## magnesium indium sulfide (I-4)
DD-RSH-CAM with spin-orbit coupling results
calculated DD-RSH-CAM minimum direct gap minus fundamental gap: 0.00 eV

## Ca2SeI2 (R-3m)
DD-RSH-CAM with spin-orbit coupling results
calculated DD-RSH-CAM minimum direct gap minus fundamental gap: 0.74 eV

## Cs4TlBr5 (R-3m)
DD-RSH-CAM with spin-orbit coupling results
calculated DD-RSH-CAM minimum direct gap minus fundamental gap: 0.08 eV

## AgNaS (Cmcm)
DD-RSH-CAM with spin-orbit coupling results
calculated DD-RSH-CAM minimum direct gap minus fundamental gap: 0.79 eV

## BeK3H5 (Pnma)
DD-RSH-CAM results
calculated DD-RSH-CAM minimum direct gap minus fundamental gap: 0.00 eV

## PaInO4 (C2/c)
DD-RSH-CAM with spin-orbit coupling results
calculated DD-RSH-CAM minimum direct gap minus fundamental gap: 0.06 eV

## BN (Imm2)
DD-RSH-CAM results
calculated DD-RSH-CAM minimum direct gap minus fundamental gap: 0.00 eV

## Hg2As2PI (C2/c)
DD-RSH-CAM with spin-orbit coupling results
calculated DD-RSH-CAM minimum direct gap minus fundamental gap: 0.19 eV

## AgKSe (P-6m2)
DD-RSH-CAM with spin-orbit coupling results
calculated DD-RSH-CAM minimum direct gap minus fundamental gap: 0.17 eV

## Bi2Sr2Ba2O9 (P-3m1)
DD-RSH-CAM with spin-orbit coupling results
calculated DD-RSH-CAM minimum direct gap minus fundamental gap: 0.00 eV

## Al3BN4 (Pm)
DD-RSH-CAM results
calculated DD-RSH-CAM minimum direct gap minus fundamental gap: 0.00 eV

## TlRbSbF5 (Cm)
DD-RSH-CAM with spin-orbit coupling results
calculated DD-RSH-CAM minimum direct gap minus fundamental gap: 0.31 eV

## CuCsO (Cmcm)
DD-RSH-CAM with spin-orbit coupling results
calculated DD-RSH-CAM minimum direct gap minus fundamental gap: 0.07 eV

## chalcopyrite-type CuPN2
DD-RSH-CAM with spin-orbit coupling results
calculated DD-RSH-CAM minimum direct gap minus fundamental gap: 0.44 eV

## antiperovskite Sr3SbN (Pm-3m)
DD-RSH-CAM with spin-orbit coupling results
calculated DD-RSH-CAM minimum direct gap minus fundamental gap: 0.00 eV

## calcium azide (I422)
DD-RSH-CAM results
calculated DD-RSH-CAM minimum direct gap minus fundamental gap: 0.00 eV

## AgNaI2 (Cmmm)
DD-RSH-CAM with spin-orbit coupling results
calculated DD-RSH-CAM minimum direct gap minus fundamental gap: 0.00 eV

## ordered Ga0.5Al0.5GeTe (R3m)
DD-RSH-CAM with spin-orbit coupling results
calculated DD-RSH-CAM minimum direct gap minus fundamental gap: 0.00 eV

## germylrubidium (P21/m)
DD-RSH-CAM with spin-orbit coupling results
calculated DD-RSH-CAM minimum direct gap minus fundamental gap: 0.18 eV

## Ba3Si4H2 (P42/mnm)
DD-RSH-CAM with spin-orbit coupling results
calculated DD-RSH-CAM minimum direct gap minus fundamental gap: 0.05 eV

## high-temperature lithium borohydride
DD-RSH-CAM results
calculated DD-RSH-CAM minimum direct gap minus fundamental gap: 0.40 eV

## Tl2TeBr6 (I4/m)
DD-RSH-CAM with spin-orbit coupling results
calculated DD-RSH-CAM minimum direct gap minus fundamental gap: 0.20 eV

## NaZn2InS4 (R-3m)
DD-RSH-CAM with spin-orbit coupling results
calculated DD-RSH-CAM minimum direct gap minus fundamental gap: 0.04 eV

## SnMg2S4 (I-4)
DD-RSH-CAM with spin-orbit coupling results
calculated DD-RSH-CAM minimum direct gap minus fundamental gap: 0.00 eV